DFT (r2SCAN) predicts that a (110) slab of TaCu₅ (space group #123) (3.8 Å thick film) has a mean density of states in a window of roughly ±0.2 eV centred on E_F of 0.665 states/eV per atom.

DFT (r2SCAN) predicts that a (100) slab of MnAuO₃ (space group #11) (8.9 Å thick film) (remark: not the ground state) has a calculated VBM–CBM gap of 0.00 eV.